SrCaCu4Si4 (space group Cmmm, orthorhombic); PET-OMAD-S (machine-learned potential); polycrystalline shear wave velocity: 3.446 km/s; θD from the mean sound velocity: 447.9 K
HfSnSSe3 (space group Cm); optB86b-vdW; computed minimum direct band gap: 1.003 eV
CdZn2Te3 (space group P3m1, trigonal); GGA-PBEsol; atomic volume: 30 Å^3/atom
In2CN2O2 (space group P6_3/mmc, hexagonal); SevenNet-l3i5 (machine-learned potential); C44: 18.98 GPa; Poisson's ratio νH in the Hill approximation: 0.433; polycrystalline longitudinal sound velocity: 4.843 km/s; polycrystalline shear wave velocity: 1.669 km/s; θD from the mean sound velocity: 240.1 K
Zr2N2Te (space group P6_3/mmc, hexagonal); HSE06 hybrid DFT; lowest zone-center optical phonon frequency (negative if imaginary): 69.41 cm^-1
Ca2HgPb (space group Fm-3m); r2SCAN meta-GGA; atomic volume: 28 Å^3/atom
RbK4F5 (space group C2/m, monoclinic); r2SCAN meta-GGA; average distance d_avg from K to the 6 nearest atoms: 2.674 angstrom
CaNiO2 (space group Cmcm, orthorhombic); r2SCAN meta-GGA (remark: doubtful); atomic volume: 12 Å^3/atom